At the r2SCAN with HSE06 band edges level, a substitutional Be impurity at the B site (Be_B) in diboron trioxide-II shows a (−/0) CTL above the VBM of 1.70 eV and a (−/0) CTL below the CBM of 8.94 eV.
At the r2SCAN with HSE06 band edges level, interstitial H in Sr6TiO8 [Fm-3m] shows a (−/+) CTL above the VBM of 3.54 eV and a (−/+) CTL below the CBM of 1.21 eV.
At the DD-RSH-CAM level, Li on Sr's site in SrSn(PO4)2 [C2/c] (remark: further charges may be stable) shows a (−/0) CTL above the VBM of 2.59 eV and a (−/0) CTL below the CBM of 5.79 eV.
According to HSE06 hybrid DFT, As vacancy in CuAu-I ordered InGaAs2 [P-4m2] has a (0/+) CTL above the VBM of 0.70 eV and a (0/+) CTL below the CBM of 0.00 eV.
According to HSE06 hybrid DFT, Cl on O's site in Na2Sb4O7 [C2/c] (site 8f at 0.21 0.32 0.04) (remark: further charges may be stable) has a (−/+) CTL above the VBM of 2.69 eV and a (−/+) CTL below the CBM of 1.35 eV.
According to r2SCAN with HSE06 band edges, an As self-interstitial (As_i) in WZ aluminium arsenide (remark: further charges may be stable) has a (+/3+) CTL above the VBM of 0.14 eV, a (+/3+) CTL below the CBM of 2.26 eV, a (−/0) CTL above the VBM of 1.16 eV and a (−/0) CTL below the CBM of 1.23 eV.
At the HSE06 hybrid DFT level, La on Ca's site in CaSc2O4 [Cmcm] (remark: further charges may be stable) shows a (0/+) CTL above the VBM of 4.46 eV and a (0/+) CTL below the CBM of 0.03 eV.
According to HSE06 hybrid DFT, a substitutional In impurity at the Zn site (In_Zn) in ZnPdF6 [R-3] (remark: further charges may be stable) has a (0/+) CTL above the VBM of 2.85 eV and a (0/+) CTL below the CBM of 1.02 eV.
According to DD-RSH-CAM, a Ca self-interstitial (Ca_i) in SrCa3Te4 [Cmmm] (remark: further charges may be stable) has a (+/2+) CTL above the VBM of 2.59 eV, a (+/2+) CTL below the CBM of 0.17 eV, a (0/+) CTL above the VBM of 2.71 eV and a (0/+) CTL below the CBM of 0.04 eV.
According to DD-RSH-CAM, a Cd self-interstitial (Cd_i) in MgCd7O8 [P3m1] (remark: further charges may be stable) has a (+/2+) CTL above the VBM of 2.13 eV, a (+/2+) CTL below the CBM of 0.08 eV, a (0/+) CTL above the VBM of 2.19 eV and a (0/+) CTL below the CBM of 0.02 eV.
At the r2SCAN+rVV10 with HSE06 band edges level, a Te vacancy (V_Te) in hexagonal GST-124 [R-3m] (6c position, (x, y, z) = (0, 0, 0.13)) (remark: further charges may be stable) shows a (0/2+) CTL above the VBM of 0.09 eV and a (0/2+) CTL below the CBM of 0.43 eV.
At the DD-RSH-CAM level, a substitutional I impurity at the Se site (I_Se) in InSbSe [Cm] (2a site at (0.89, 0, 0.22)) (remark: further charges may be stable) shows a (−/+) CTL above the VBM of 1.55 eV and a (−/+) CTL below the CBM of 0.22 eV.
At the DD-RSH-CAM level, a substitutional Ba impurity at the Si site (Ba_Si) in 4H-carborundum (2a site at (0, 0, 0)) shows a (2−/−) CTL above the VBM of 2.12 eV and a (2−/−) CTL below the CBM of 1.23 eV.
According to HSE06 hybrid DFT, a substitutional Y impurity at the Ba site (Y_Ba) in rock salt barium monoselenide [Fm-3m] has a (0/+) CTL above the VBM of 2.77 eV and a (0/+) CTL below the CBM of 0.04 eV.
According to r2SCAN meta-GGA, an Y–Al defect pair (Y_Hf–Al_Zr) in HfZrO4 (hafnium zirconate) [Pc] (alloy with ordered site occupancy) (remark: the host may rearrange around Al_Zr–Y_Hf(+1)) has a (0/+) CTL above the VBM of -0.03 eV.
At the r2SCAN with HSE06 band edges level, Co on Sn's site in Mg6SnO8 [Fm-3m] (remark: The perfect crystal gains by a distortion that a defect or a carrier set off in another calculation, so it is probably unstable at 0 K, and these numbers are for the undistorted form; Its formation energy is below zero at every Fermi level, so either the crystal takes up this defect in bulk, or a competing phase that would limit it isn't listed) shows a (0/+) CTL above the VBM of 0.96 eV, a (0/+) CTL below the CBM of 4.61 eV, a (−/0) CTL above the VBM of 2.56 eV, a (−/0) CTL below the CBM of 3.01 eV, a (2−/−) CTL above the VBM of 5.27 eV and a (2−/−) CTL below the CBM of 0.30 eV.